{"compound": "(-111) facet of monoclinic HfO2 hydroxylated to 2.3 terminal and 2.3 bridging OH sites per nm²", "system": "band of the rock of CH3 bonded to Si (the higher in wavenumber of 2 such; 3 modes per cell) at the reacting site after the step O-H* + SiMe3(NMe2) → O-SiMe3* + HNMe2, 1.3 nm² per periodic cell", "method": "DFT-PBEsol", "remark": "such values missed their lab check in r2SCAN+rVV10; the product may have lower forms", "intensity-weighted average harmonic wavenumber [cm^-1]": 818}
{"compound": "β-Si3N4(0001) functionalized with NH2 at 6.0/nm² and NH at 6.0/nm²", "system": "band of the wag of CH2 bonded to two C (one mode per cell) at the reacting site after the step N-H* + Si(nPr)(OMe)3 → N-Si(nPr)(OMe)2* + MeOH, 1.5 nm² per periodic cell", "method": "DFT-PBEsol", "remark": "such values missed their lab check in r2SCAN+rVV10; the product may have lower forms", "band position (harmonic approximation) [cm^-1]": 1300}
{"compound": "hydroxylated α-Al2O3(1-102) (4.1 terminal OH/nm², 4.1 bridging OH/nm²)", "system": "band of the rock of CH3 bonded to Si (the highest in wavenumber of 3 such; 3 modes per cell) at the reacting site after the step O-H* + SiMe3(NMe2) → O-SiMe3* + HNMe2, 1.2 nm² per periodic cell", "method": "DFT-PBEsol", "remark": "such values missed their lab check in r2SCAN+rVV10; the product may have lower forms", "intensity-weighted average harmonic wavenumber [cm^-1]": 827}
{"compound": "α-quartz SiO2(10-10) with 7.6 vicinal silanols per nm²", "system": "band of the umbrella of CH3 bonded to Si (3 modes per cell) at the reacting site after the step O-H* + SiMe3(NMe2) → O-SiMe3* + HNMe2, 1.3 nm² per periodic cell", "method": "HSE06-D3(BJ)", "remark": "such values missed their lab check in r2SCAN+rVV10; the product may have lower forms", "intensity-weighted average harmonic wavenumber [cm^-1]": 1279}
{"compound": "amorphous InGaZnO4 with 6.9 OH per nm²", "system": "band of the scissor of CH2 bonded to C and O (3 modes per cell) at the reacting site after the step O-H* + Si(OEt)4 → O-Si(OEt)3* + EtOH, 1.2 nm² cell", "method": "DFT-PBEsol", "remark": "such values missed their lab check in r2SCAN+rVV10; one small patch, and a learned potential made the glass; the product may have lower forms", "intensity-weighted average harmonic wavenumber [cm^-1]": 1440}
{"compound": "clean Rh(111) surface", "system": "band of the Mo-F stretch of F bonded to Mo and Rh (mixed with the skeletal bend at Rh bonded to F and 9 Rh; the lower in wavenumber of 2 such; one mode per cell) at the reacting site after the step MoF6 → MoF5* + F*, 1.0 nm² per periodic cell", "method": "rev-vdW-DF2", "remark": "such values missed their lab check in r2SCAN+rVV10; the product may have lower forms", "band position (harmonic approximation) [cm^-1]": 376}
{"compound": "zircon (ZrSiO4)", "system": "phosphorus–vacancy defect pair (P_{Si}–V_{Si}), charge -3, Cs symmetry, local vibrational mode: the only one", "method": "DFT-r2SCAN", "remark": "its lab check passed, but had no case like this; may lie within the host's longitudinal optical band", "harmonic wavenumber ν̃ [cm^-1]": 1138}
{"compound": "clean W(110) surface", "system": "band of the antisymmetric C-H stretch of CH3 bonded to C (2 modes per cell) at the reacting site after the step EtSH → SEt* + H* (EtSH dissociates at a bond to H), 1.1 nm² per periodic cell", "method": "rev-vdW-DF2", "remark": "such values missed their lab check in r2SCAN+rVV10; the product may have lower forms", "intensity-weighted average harmonic wavenumber [cm^-1]": 3004}
{"compound": "otherwise H-covered Si(110)", "system": "band of the Si-H stretch of SiH bonded to Ge and two Si (one mode per cell) beside the reacting site before the step SiH2Cl2(g) → SiH2Cl* + Cl* (at two bonded surface atoms (bare Si and bare Ge)), 1.3 nm² cell", "method": "r2SCAN+rVV10", "band position (harmonic approximation) [cm^-1]": 2130, "ν_anh (Morse estimate) [cm^-1]": 2049, "harmonic frequency of the deuterated isotopologue (D replacing H) [cm^-1]": 1531}
{"compound": "wurtzite AlN", "system": "yttrium–hydrogen defect pair (Y_{Al}–H_{i}), charge -1, Cs symmetry, local vibrational mode: the 2nd highest of 3", "method": "RPBE at r2SCAN's lattice", "harmonic wavenumber ν̃ [cm^-1]": 1492}
{"compound": "bixbyite In2O3", "space_group": "Ia-3, No. 206", "system": "molybdenum–nitrogen defect pair (Mo_{In}–N_{O}), charge +2, C1 symmetry, local vibrational mode: the 2nd highest of 4 found about its light atoms, mostly of atoms other than the defect's N", "method": "HSE06 at r2SCAN's lattice", "remark": "its lab check passed, but had no case like this", "harmonic wavenumber ν̃ [cm^-1]": 682}
{"compound": "4H-SiC", "space_group": "P63mc", "system": "C on Si's site next to C on Si's site, 4H polytype, charge +1, C1 symmetry, local vibrational mode: the 4th highest of 5, in a phonon gap", "method": "DFT-r2SCAN", "remark": "its lab check passed, but had no case like this", "harmonic wavenumber ν̃ [cm^-1]": 688, "harmonic wavenumber for ¹²C → ¹³C isotopic substitution at both C sites of the defect [cm^-1]": 684}
{"compound": "α-Ge", "system": "aluminum–nitrogen defect pair (Al_{Ge}–N_{Ge}), at the measured lattice, charge 0, C3v symmetry, local vibrational mode: the 2nd highest of 4, 2-fold degenerate", "method": "DFT-r2SCAN", "harmonic wavenumber ν̃ [cm^-1]": 391, "harmonic vibrational frequency (64-site supercell, single k-point) [cm^-1]": 396, "harmonic wavenumber after ¹⁴N → ¹⁵N isotopic substitution at the defect N atom [cm^-1]": 381}
{"compound": "zinc-blende GaAs", "system": "nitrogen at an interstitial site, charge +1, Cs symmetry, local vibrational mode: the highest of 3, mainly a stretch of Ga-N", "method": "DFT-r2SCAN", "remark": "the structure may be metastable in r2SCAN", "harmonic wavenumber ν̃ [cm^-1]": 695, "harmonic vibrational frequency (64-site supercell, single k-point) [cm^-1]": 689, "harmonic wavenumber after ¹⁴N → ¹⁵N isotopic substitution at the defect N atom [cm^-1]": 674}
{"compound": "hexagonal GaN", "system": "silicon–vacancy defect pair (Si_{Ga}–V_{Ga}), charge 0, C1 symmetry, local vibrational mode: the highest of 7, mainly a stretch of N-Si", "method": "RPBE at r2SCAN's lattice", "remark": "the ground state's spin is unsure", "harmonic wavenumber ν̃ [cm^-1]": 914}
{"compound": "clean Mo(110) surface", "system": "band of the O-H stretch of OH bonded to three Mo (one mode per cell) at the reacting site before the step OH* → O* + H* (earlier: OH is adsorbed alone), 1.1 nm² per periodic cell", "method": "DFT-PBEsol", "remark": "such values missed their lab check in r2SCAN+rVV10", "band position (harmonic approximation) [cm^-1]": 3635}